When the initial uptake of MoOCl4 with no inhibitor on Si0.5Ge0.5(100), with OH on each dimer's Si and H on its Ge, on alternate sides of the row versus amorphous SiO2 with 4.1 OH per nm² (10 Pa precursor partial pressure) is calculated with transition-state theory on rev-vdW-DF2//r2SCAN+rVV10 (no better than guessing on published processes) (remark: this method missed its lab check on sticking probabilities; first steps on ideal surfaces, not a film's selectivity; one patch of a glass that a learned potential made; the slab has a lower form; this approach missed its lab check on selectivity), the lg of the hydroxylated SiGe/SiO<sub>2</sub> uptake rate ratio at 250 °C is 2.3, the lg of the hydroxylated SiGe/SiO<sub>2</sub> uptake rate ratio at 400 °C is 2.8 and the lg of the hydroxylated SiGe/SiO<sub>2</sub> uptake rate ratio at 550 °C is 2.9.